BaGaN (Cmcm, no. 63); DFT-HSE06; E_f -0.48 eV per atom
Ni32B (Pm-3m, no. 221), no spin; DFT-r2SCAN; E_f 0.11 eV per atom
Ta2V3C4 (C2/m, no. 12); DFT-r2SCAN; E_f -0.59 eV per atom
Na3GdI3Br3 (R3); r2SCAN+rVV10; E_f -1.70 eV per atom
L12 TiZn3; DFT-r2SCAN; E_f -0.23 eV per atom
Nb3Mo13 (Pm-3m, no. 221); DFT-r2SCAN; E_f -0.07 eV per atom
Nd2Au5Zn5 (Pmmm); DFT-r2SCAN; E_f -0.55 eV per atom
Ga2SiSe (I-42d, no. 122); r2SCAN+rVV10; E_f -0.30 eV per atom
BiSc2O2 (I4/mmm, no. 139); r2SCAN+rVV10; E_f -2.83 eV per atom
Y4As3 (R-3m, no. 166); r2SCAN+rVV10; E_f -1.51 eV per atom
InMo3Te3 (P6_3/m, no. 176); r2SCAN+rVV10; E_f -0.28 eV per atom
stannite Cu2HgSnSe4 (I-42m, no. 121); r2SCAN+rVV10; E_f -0.32 eV per atom
Cs8Mg3Sn(SeO4)8·24H2O (P-1, no. 2); DFT-r2SCAN; E_f -1.24 eV per atom
SrLa2Te4 (I-42d); r2SCAN+rVV10; E_f -1.93 eV per atom
titanium carbosilicide MAX phase; DFT-r2SCAN; E_f -0.93 eV per atom
YNi4Si (Cmmm); DFT-r2SCAN; E_f -0.59 eV per atom